{"formula": "SrCu2Sn2", "sg": "#12", "xc": "DFT-HSE06", "lowest Γ-point phonon frequency excluding acoustic modes (imaginary reported as negative) [cm^-1]": 92.98}
{"formula": "Ba4Hf3SnO12", "sg": "#123", "xc": "MACE-MPA-0 (machine-learned potential)", "lowest Γ-point phonon frequency excluding acoustic modes (imaginary reported as negative) [cm^-1]": 54.78}
{"formula": "Ru2Co2Ni", "sg": "P2/m", "xc": "CHGNet 0.3.0 (machine-learned potential)", "lowest Γ-point phonon frequency excluding acoustic modes (imaginary reported as negative) [cm^-1]": -40.64}
{"formula": "SrAg2Se2", "sg": "#139", "xc": "SevenNet-0 (machine-learned potential)", "lowest Γ-point phonon frequency excluding acoustic modes (imaginary reported as negative) [cm^-1]": 45.17}